[hybrid DFT (HSE06)] (112̄0) Pb₂TeS surface in R3̄m, 8.7 Å thick film: electron affinity = 3.32 eV
[DFT (r2SCAN)] 2H-WTe₂ in P6₃/mmc, 2D sheet, 2 ML: electron affinity = 3.62 eV
[DFT-PBE] ScInN₂, thin (110)-oriented layer, slab thickness ca. 9 Å, Miller indices {100} referred to the underlying cubic lattice: electron affinity = 3.65 eV
[DFT-PBEsol] GeAsSe, V_Ge⁰ (site 1 of 2) in a sheet, 24-atom supercell: electron affinity = 4.29 eV
[DFT-PBEsol] (100) HfZrO₄ surface in P2₁, 5.0 Å thick film: electron affinity = 3.86 eV
[DFT (r2SCAN)] (112̄0) InGaSb₂ surface in P3m1, 6.8 Å thick film: electron affinity = 4.39 eV
[DFT (LDA)] Janus PtSSe in P3m1, 2D sheet, 2 ML (remark: doubtful): electron affinity = 5.59 eV
[DFT-PBE] Ge₂PBr in Pmn2₁, 2D sheet, 1L nanosheet: electron affinity = 4.27 eV
[PBE+D3(BJ)] 12R-PbI₂ in R3̄m, 2D sheet, 1L nanosheet: electron affinity = 3.70 eV
[DFT-PBEsol] (100) In₂AlP₂Sb surface in Imm2, 8.4 Å thick film: electron affinity = 4.03 eV
[DFT-PBE] (112̄0) CsBiF₆ surface in R3̄, 8.0 Å thick film: electron affinity = 6.52 eV
[PBE+D3(BJ)] SnPtS₂Se₂ in C2/m, 2D sheet, 1L nanosheet: electron affinity = 4.69 eV